Calculated properties

When S substituting for F (7-fold site) in SrAg6F8 [R-3] (1 in 16) is calculated with DFT-PBEsol, the cell spin magnetic moment is 0.986 μ_B and the highest spin moment of any atom is 0.141 μ_B. We ran DFT-PBEsol on Sc$_{3}$MoN$_{4}$ [P2/c, monoclinic] and found that its Debye temperature Θ$_{D}$ from the average sound velocity is 828.9 K.